Calculated properties

Q: What does rev-vdW-DF2 give for an ordered monolayer of the alcohol C8H18O (R-OH → RO* + ½ H2, R = octyl) on (110) face of bare tungsten (4.04 molecules per nm², 2 per cell) (remark: not checked against measurements)?
A: The average reaction energy per adsorbate (uncoated surface and gas as reference, negative = favourable) is -2.16 eV, the energy change per unit area on reaction of the gas with the uncoated surface (negative if energy is released) is -8.7 eV/nm² and the substrate work function before coating is 5.07 eV.

Task: estimate the PBEsol result for the band of the antisymmetric C-H stretch of CH3 bonded to N (2 modes per cell) at the reacting site after the step Ge-H* + SiMe3(NMe2) → Ge-NMe2* + SiHMe3 on 2×1-reconstructed (100) face of germanium with one hydrogen atom chemisorbed on every dimer atom (1.3 nm² cell) (remark: the product may have lower forms).
Answer: avg. bond length (stretching bonds) 1.105 Å

Q: What does RPBE give for GB diffusion of S in the Σ5 (210)[001] symmetric tilt GB of fcc Cu (remark: the same calculation in r2SCAN missed its lab check)?
A: The energy of substitutional S relative to the lowest-energy S configuration there is 0.00 eV, the energy of the S–vacancy complex on Cu sites above the most stable S configuration there is 0.33 eV and the excess energy of interstitial or interstitialcy S over the most favorable S state there is 0.29 eV.

Task: estimate the scalar-relativistic ωB97M-V result for an isolated pair of neutral Sb and Hg atoms (lowest electronic state found, head-on collision, by centre-of-mass energy) (remark: not checked against measurements).
Answer: apsis of the collision at 1 eV 2.370 Å, apsis of the collision at 3 eV 2.101 Å, apsis of the collision at 10 eV 1.828 Å, apsis of the collision at 30 eV 1.570 Å, apsis of the collision at 100 eV 1.287 Å and apsis of the collision at 300 eV 1.033 Å

Task: estimate the scalar-relativistic r2SCAN result for an isolated neutral He–Mn atom pair (lowest electronic state found, the interaction energy over the bare nuclei's repulsion) (remark: not checked against measurements).
Answer: screening function at an interatomic distance of 0.05 Å 0.696, screening function at an interatomic distance of 0.07 Å 0.617, screening function at an interatomic distance of 0.1 Å 0.522, screening function at an interatomic distance of 0.125 Å 0.460, screening function at an interatomic distance of 0.15 Å 0.410 and screening function at an interatomic distance of 0.2 Å 0.328

Task: estimate the B3LYP-D4/C-PCM result for the second transition state of the Si-N bond-breaking wet-etch reaction between aqueous H<sub>2</sub>SO<sub>4</sub> and Si(NH<sub>2</sub>)<sub>2</sub>(OH)-NHSiH<sub>3</sub> (SiN_x cluster model) (3 further explicit waters, etchant at 1 mol/L, its parts already together, associative path; at this point: Si-O forms).
Answer: r(Si–N_leaving) 1.713 Å, imaginary frequency magnitude 76 1/cm, Si···O distance for the bond being formed 3.149 Å and entering group–reaction centre–leaving group angle 168 degrees

Q: What does HISS give for Hf_In + H near the a-Al<sub>2</sub>O<sub>3</sub>/bixbyite-In<sub>2</sub>O<sub>3</sub>(001) interface (3.7 Å into the bixbyite In2O3 from interface 1) (remark: one site in one model; shallow levels aren't counted)?
A: The thermodynamically stable charge state for all Fermi levels in the gap of bixbyite In<sub>2</sub>O<sub>3</sub> is 2 e.

Task: estimate the RPBE + defect scattering theory result for Rh on Si's site in CoSi2 (Fm-3m) (remark: not checked against measurements).
Answer: residual resistivity per atomic percent in the dilute limit 27.5 μΩ cm per at.%

Q: What does PBEsol give for polar orthorhombic (Pca21) Hf0.5Zr0.5O2 with C on 3.12% of the cation sites (stress-free, one quasi-random Zr16Hf15CO64 cell, uniform polarization reversal with the polar and spacer layers swapping roles) (remark: the same calculation in r2SCAN+rVV10 missed its lab check; real films switch at far lower fields)?
A: The intrinsic coercive field from the maximum slope of the switching path, forward is 13.1 MV/cm and the intrinsic switching field from the maximum slope of the energy path, backward is 7.7 MV/cm.

Q: What does optB88-vdW//rev-vdW-DF2 give for *CH<sub>3</sub>C(C)CH<sub>2</sub> → *CH<sub>3</sub>C(C)CH + *H over Ir(111) (remark: not checked against measurements)?
A: The ΔE<sub>rxn</sub> (species adsorbed separately) is 0.15 eV.

Task: estimate the r2SCAN result for a H<sub>i</sub>-Si<sub>In</sub> pair in bixbyite indium(III) oxide (charge +2, C1 symmetry, local vibrational mode: the highest of 7, mainly a stretch of O-H) (remark: rough, as the stretch pulls hard on its neighbours).
Answer: harmonic frequency ω 3386 1/cm, harmonic wavenumber with deuterium substituted for the hydrogen atom of the defect 2463 1/cm and harmonic frequency ω with an O atom 0.98 Å away from the defect's H labeled as ¹⁸O instead of ¹⁶O 3375 1/cm

Task: estimate the optB88-vdW//rev-vdW-DF2 result for the reaction Al(acac)(CH3)2* → Al(CH3)2* + acac* on Rh(111) (acac: acetylacetonate) (remark: the same calculation in rev-vdW-DF2 missed its lab check).
Answer: TS energy vs. gas-phase reactant -1.01 eV

Task: estimate the transition-state theory on rev-vdW-DF2//r2SCAN+rVV10 result for the reaction [C5H7O2]* + Mo(NtBu)2(NMe2)2 → NMe2* + [C5H7O2]Mo(NtBu)2(NMe2) (Mo(NtBu)2(NMe2)2 = bis(tert-butylimido)bis(dimethylamido)molybdenum) at a full inhibitor layer of acetylacetone (enol) (bound by Hacac + OH* → C5H7O2* + H2O; 3.6 per nm²) on non-crystalline Al<sub>2</sub>O<sub>3</sub> with 7.2 surface OH groups per square nanometer (1.11 nm² cell, gas at 10 Pa) (remark: not checked against measurements; a lower path may exist; crowded by its periodic images; from a constrained structure, not a true saddle; one patch of a glass that a learned potential made; the slab has a lower form; with estimated vibrations).
Answer: log10 of the forward rate constant from the adsorbed state (s⁻¹) at 250 °C -51.3

Q: What does r2SCAN (VASP) give for N_C at the (4,1) SF on (0001) in silicon carbide (P6<sub>3</sub>mc) (4H polytype, Zhdanov numbers counted towards the Si face, charge +1, relative to its hexagonal site in the bulk on the polar fault's lower-energy side) (remark: not checked against measurements; uncertain by about 0.005 eV from the potential step across the fault)?
A: The E<sub>site</sub> (cubic stacking, 0.3 Å from the fault midplane toward the anion face) is 0.093 eV, the site energy ΔE in a cubic stacking environment, 2.2 Å from the centre of the planar defect towards the cation-terminated face is 0.173 eV, the E<sub>site</sub> (cubic stacking, 2.8 Å from the fault midplane toward the anion face) is 0.037 eV, the site energy at 4.7 Å from the fault center toward the cation face (hexagonal stacking) is 0.147 eV and the site energy ΔE in a cubic stacking environment, 9.8 Å from the centre of the planar defect towards the cation-terminated face is 0.121 eV.

Task: estimate the r2SCAN+rVV10 result for a free-standing (010) film of 4 cation layers cut from polar orthorhombic (Pca21) HfO2 (polar axis c, with 2 H2O taken up on each face per 26 Å² cell) (remark: not checked against measurements; sensitive to the arrangement of H; the k-mesh can miss a band edge).
Answer: electron affinity from the bulk CBM, averaged over both surfaces 2.25 eV

Task: estimate the CCSD(T)//ωB97X-D3(BJ) result for the reaction Mo(CO)2(NH3)(g) + e⁻ → Mo(CO)2⁻(g) + NH3⁺(g) + e⁻ (remark: not checked against measurements; some of this molecule's thresholds have a large triples correction; a ground state's spin is unsure).
Answer: thermodynamic threshold (T = 0 K) 10.05 eV